DFT results

TASK predicts that LuAlO<sub>3</sub> (lutetium aluminum oxide) [P6<sub>3</sub>/mmc] has a calculated difference between the minimum direct gap and the fundamental gap with the TASK functional of 0.36 eV. TASK predicts that pyrite-type SiO<sub>2</sub> has a calculated difference between the minimum direct gap and the fundamental gap with the TASK functional of 0.00 eV. TASK gives Pt<sub>2</sub>Sc<sub>2</sub>O<sub>7</sub> (platinum scandium oxide) [C2/c] a calculated difference between the minimum direct gap and the fundamental gap with the TASK functional of 0.12 eV. TASK gives MgZnAlO<sub>2</sub>(BO<sub>3</sub>) [Pbam] a calculated difference between the minimum direct gap and the fundamental gap with the TASK functional of 0.18 eV. TASK gives 6H-BaGeO<sub>3</sub> [P6<sub>3</sub>/mmc] a calculated difference between the minimum direct gap and the fundamental gap with the TASK functional of 0.00 eV. TASK predicts that LiBC [Cmce] has a calculated difference between the minimum direct gap and the fundamental gap with the TASK functional of 0.67 eV. TASK predicts that Li2GaAlO4 [Imma] has a calculated difference between the minimum direct gap and the fundamental gap with the TASK functional of 0.10 eV. TASK gives pyrochlore Lu<sub>2</sub>Pt<sub>2</sub>O<sub>7</sub> a calculated difference between the minimum direct gap and the fundamental gap with the TASK functional of 0.42 eV. TASK predicts that NdYB2N4 [C2] (remark: 4f levels left out) has a calculated difference between the minimum direct gap and the fundamental gap with the TASK functional of 0.02 eV. TASK predicts that Ra<sub>3</sub>Ge<sub>2</sub>Si<sub>2</sub>Se [I4cm] has a calculated difference between the minimum direct gap and the fundamental gap with the TASK functional of 0.00 eV. TASK predicts that BaSr4Te5 [C2/m] has a calculated difference between the minimum direct gap and the fundamental gap with the TASK functional of 0.46 eV. TASK predicts that TaO(PO<sub>4</sub>) [Pnma] has a calculated difference between the minimum direct gap and the fundamental gap with the TASK functional of 0.19 eV. TASK predicts that La<sub>2</sub>CoScO<sub>6</sub> (lanthanum cobalt scandium oxide) [P2<sub>1</sub>/c] has a calculated difference between the minimum direct gap and the fundamental gap with the TASK functional of 0.02 eV. TASK gives NdB<sub>3</sub>N<sub>4</sub> [P-62c] (remark: 4f levels left out) a calculated difference between the minimum direct gap and the fundamental gap with the TASK functional of 0.00 eV. TASK predicts that Sm<sub>4</sub>Be<sub>2</sub>Al<sub>2</sub>O<sub>11</sub> (samarium beryllium aluminum oxide) [C2] (remark: 4f levels left out) has a calculated difference between the minimum direct gap and the fundamental gap with the TASK functional of 0.00 eV. TASK predicts that Ba<sub>2</sub>CaGa<sub>2</sub>N<sub>4</sub> (barium calcium gallium nitride) [Pnna] has a calculated difference between the minimum direct gap and the fundamental gap with the TASK functional of 0.12 eV. TASK predicts that HfTa2Co2CuInSn2 [Imm2] has a calculated difference between the minimum direct gap and the fundamental gap with the TASK functional of 0.06 eV. TASK predicts that CuSi<sub>2</sub>N<sub>3</sub> [Cmc2<sub>1</sub>] has a calculated difference between the minimum direct gap and the fundamental gap with the TASK functional of 0.18 eV.